Ca7Pd3O12 (space group C2), gap: HSE06, wavelength: 190, period: 100, width: 30, height: 150 by r2SCAN with the gap of HSE06, with independent particles => film RI at 190 nm 2.23, imaginary refractive index k of the film at 190 nm 1.21